{"compound": "bare, unpassivated amorphous InGaZnO4", "system": "surface Zn atom (bonded to 4 O; 1.8 Å below the adsorbate-free surface's top heavy atom) beside reacted GaEt3 (split into C4H10Ga (on O) and C2H5 (on Ga)), coverage 0.86 per nm²", "method": "PBEsol ΔSCF on r2SCAN+rVV10 geometries", "remark": "its lab check passed, but had no case like this; one small patch, and a learned potential made the glass; its calibration, in a metal, may not carry over; other products may be lower", "core-level Zn 2p3/2 binding energy (from the vacuum level of the adsorbate-free surface, calibrated to one measured line) [eV]": 1027.38}